H3PO4 attack on a Si(OH)3-N(CH3)2 cluster representing SiCN with Si–N bond rupture in aqueous medium, 3 additional explicit water molecules, 1 M etchant, associative mechanism
functional: ωB97M-V/SMD//B3LYP-D4
remark: this method missed its lab check
Gibbs free energy of the reactant complex relative to the separated reactants at 25 °C: -29.2 kJ/mol
free energy of the Si–O bond-forming transition state TS1 relative to the isolated reactants at 25 °C: -13.3 kJ/mol
G(adduct intermediate) − G(separated reactants) at 25 °C: -42.5 kJ/mol
Gibbs free energy change ΔG on going from the separated reactants to the second TS (Si–N scission) at 25 °C: -13.0 kJ/mol
ΔG of the product complex vs. separated reactants (25 °C): -101.1 kJ/mol

gas-phase reaction GeBr2 → GeBr + Br
functional: PBE0-D3(BJ)
DH_298 (bond dissociation enthalpy): 334.6 kJ/mol
ΔS of reaction at T = 298 K and p = 1 bar: 114 J/(mol K)

reduced-density amorphous InGaZnO4 (ρ = 4.75 g cm⁻³), Ga atom (bonded to 4 O at 1.81 to 1.91 Å) (the higher in coupling of 2 such), melt-quench model no. 2, without defects
functional: r2SCAN
remark: such values missed their lab check; a learned potential made the glass
NQCC C_Q for Ga-71: 17.8 MHz
quadrupole asymmetry parameter η: 0.72

α-cristobalite SiO2(101) with 4.9 single Si-OH groups per nm², reaction O-SiMe3* + MoO2Cl2 → O-MoO2Cl* + SiMe3Cl (inhibitor's displacement; following O-H* + SiMe3(NMe2) → O-SiMe3* + HNMe2; the grafted Si is bonded to one O of the surface), 1.63 nm² simulation cell
functional: rev-vdW-DF2//r²SCAN+rVV10
remark: not checked against measurements
forward reaction barrier from the adsorbed state: 1.95 eV
energy of the transition state above the separated reactants: 1.42 eV
reverse barrier from the adsorbed products: 1.67 eV
max(Ej − Ei) over all states i and later states j of the reaction path, including the desorbed state: 1.95 eV

P* on Ir(111), 1.7 phosphorus atoms per square nanometre, energetically most favourable site
functional: rev-vdW-DF2
remark: this method missed its lab check on pure metals
adsorption energy for PH3(g) + * → P* + 3/2 H2(g) (negative if exothermic): -2.39 eV

In-Ga-Zn oxide (amorphous, 3:1:1 metal atomic ratio), In atom (bonded to 6 O at 2.13 to 2.39 Å), melt-quench model no. 1, without defects
functional: r²SCAN with semicore states
remark: such values missed their lab check, which had only other elements; a learned potential made the glass
nuclear quadrupole interaction constant C_Q(¹¹⁵In): 165 MHz

Ti(CH3CH(CH2)O) adsorbed on Si/Ti-terminated C54-TiSi2(131) (axes a < b < c)
functional: rev-vdW-DF2
r(C–O) within the adsorbate: 1.52 Å

gaseous NiCl2(PH3), name: dichloro(phosphine)nickel
functional: B2GP-PLYP-D3(BJ)//ωB97X-D3(BJ)
remark: not checked against measurements
vertical electron affinity: 2.79 eV
adiabatic electron affinity Eea: 3.06 eV
negative-ion vertical detachment energy: 3.37 eV

gas-phase dissociative electron attachment e⁻ + MoF5(NHtBu) → MoF5⁻ + NHtBu
functional: r²SCAN-D4//ωB97X-D3(BJ)
remark: not checked against measurements
reaction threshold energy from thermochemistry at 0 K: -0.50 eV

the gas-phase reaction BH2(OtBu) → BH2(OH) + Me2C=CH2
functional: ωB97M-V//PBE0-D3(BJ)
remark: not checked against measurements
HTS − H_reactants at 298 K, single step: 231.0 kJ/mol
ΔG‡ (298 K, 1 bar), one step: 225 kJ/mol
ΔG‡ (500 K, 1 bar), one step: 221 kJ/mol
ΔG‡ (700 K, 1 bar), one step: 218 kJ/mol

Mo(110), with half a layer of O in threefold hollows (2×1), C atom (bonded to 3 H and C; one of 2 alike) of intact adsorbed iPrOH, coverage 0.89 per nm²
functional: RPBE ΔSCF on r²SCAN+rVV10 geometries
remark: the hole is probably overscreened in this small cell
binding energy Eb of the carbon 1s level with respect to the Fermi energy after calibration to one experimental line: 285.48 eV

RuCp(CO) adsorbed on Ru(10-11)
functional: RPBE//rev-vdW-DF2
remark: the same calculation in rev-vdW-DF2 missed its lab check
formation energy relative to Ru(s), CH4(g), H2O(g) and H2(g): 6.79 eV

OsAl (space group Pm-3m, No. 221), interstitial N, in equilibrium with N2 at 1 bar, compound phases excluded
functional: RPBE on rescaled r²SCAN geometries
remark: not checked against measurements
log10 of the equilibrium concentration of dissolved N in atoms per host atom at 100 °C: -25.6
log10 of the equilibrium concentration of dissolved N in atoms per host atom at 400 °C: -16.1
log10 of the equilibrium concentration of dissolved N in atoms per host atom at 800 °C: -11.7

In-Ga-Zn oxide (amorphous, 4:2:3 metal atomic ratio), O atom (neighbours Ga at 1.87 Å (which has 3 O), Zn at 2.07 Å (5 O), In at 2.12 Å (6 O), In at 2.31 Å (6 O); 3.12 Å from the defect) at an O vacancy (charge +1; the missing O was bonded to 1 In, 1 Ga and 1 Zn; nearest metals Ga at 1.9 Å, Zn at 2.3 Å, In at 2.6 Å, Zn at 3.0 Å and In at 3.5 Å)
functional: HSE06 on r²SCAN geometries
remark: not checked against measurements; a learned potential made the glass; it may ionize in a larger cell; this form is never the stable one in HSE06
¹⁷O isotropic hyperfine coupling constant: -45.4 MHz
¹⁷O hyperfine tensor eigenvalue closest to zero: -35.5 MHz
principal ¹⁷O hyperfine coupling constant of intermediate magnitude: -36.1 MHz
¹⁷O hyperfine principal value (largest in magnitude): -64.6 MHz

CaPt2Ge2 (space group P4/nmm, No. 129), geometry optimized at the r²SCAN level
functional: r²SCAN + spin-orbit coupling + Boltzmann transport with a constant mean free path
remark: the same calculation in r2SCAN missed its lab check; the mean Hall coefficient's sign depends on the scattering that is assumed; so anisotropic that a polycrystal's value can lie far from the mean
ordinary low-field Hall coefficient RH for B ∥ a at 295 K (negative for electrons): 1.23 ×10⁻¹⁰ m³/C
ordinary Hall coefficient R0 in the low-field limit (T = 295 K, H ∥ c, negative for electrons): 0.057 ×10⁻¹⁰ m³/C
ordinary Hall coefficient R0 in the weak-field limit at 295 K, averaged over directions (negative for electron-like carriers): 0.835 ×10⁻¹⁰ m³/C

an O vacancy near the interface of amorphous HfO2 on amorphous InGaZn4O7, 0.8 Å into the amorphous HfO2 from interface 2, total charge +2, reaction: H in the O vacancy + H on a nearby anion → the vacancy + H2
functional: HSE06 + transition-state theory with a kT/h prefactor
remark: one path at one site in one model; the reactants have a lower arrangement; not checked against measurements
lg(kf/s⁻¹), ZPE-corrected, at 125 °C: 10.9
lg(kf/s⁻¹), ZPE-corrected, at 400 °C: 12.0